Computed values

## amorphous InGaZnO4 of low density (5.53 g/cm³), Zn atom (neighbours O at 1.88, 1.94, 2.05 and 2.06 Å; nearest metal Zn at 2.91 Å; 4.56 Å from the defect) at an O vacancy (charge +1; the missing O was bonded to 1 In and 2 Ga; nearest metals Ga at 1.7 Å, In at 2.2 Å, Ga at 2.5 Å, Zn at 3.0 Å and Ga at 3.5 Å)
HSE06 on r²SCAN geometries results
remark: a learned potential made the glass; it may ionize in a larger cell; this form is never the stable one in HSE06
net s spin on the atom (in its PAW sphere): 0.005 electrons
net p spin on the atom (in its PAW sphere): 0.004 electrons
net d spin on the atom (in its PAW sphere): 0.000 electrons